Computed values

DFT-r2SCAN gives ScNiAl in P-62m a mean energy of a set of vacancies of 1.55 eV.
DFT-r2SCAN gives TiFeCo in Imma a mean energy of a set of vacancies of 2.05 eV.
DFT-r2SCAN gives Zr8Nb8SnSb7 in P4mm a mean energy of a set of vacancies of 1.80 eV.
DFT-r2SCAN predicts that Zr2Fe3Pd in R-3m has a mean energy of a set of vacancies of 2.39 eV.
DFT-r2SCAN predicts that MnFeCo$_2$ in P4/nmm has a mean energy of a set of vacancies of 2.04 eV.
DFT-r2SCAN predicts that CrB-type ZrAl in Cmcm has a mean energy of a set of vacancies of 2.48 eV.
DFT-r2SCAN predicts that HfGe2 in Fddd has a mean energy of a set of vacancies of 1.91 eV.
DFT-r2SCAN gives Y$_2$AlGe in P2$_1$/m a mean energy of a set of vacancies of 2.19 eV.
DFT-r2SCAN predicts that TiFeCoSi in R-3m has a mean energy of a set of vacancies of 0.94 eV.
DFT-r2SCAN gives TiNi$_{12}$Si$_3$ in Im-3m a mean energy of a set of vacancies of 1.58 eV.
DFT-r2SCAN gives CaGaAlSi in Cmcm a mean energy of a set of vacancies of 0.62 eV.
r²SCAN+rVV10 gives ScZrGe$_2$ in I4$_1$md a mean energy of a set of vacancies of 2.03 eV.